At the DFT-HSE06 level, Hf2SeS (space group Imma) shows a calculated energy band gap of 0.0 eV.
At the DFT-PBEsol level, SbCrF6 (space group R-3, No. 148) shows a K0 of 13 GPa.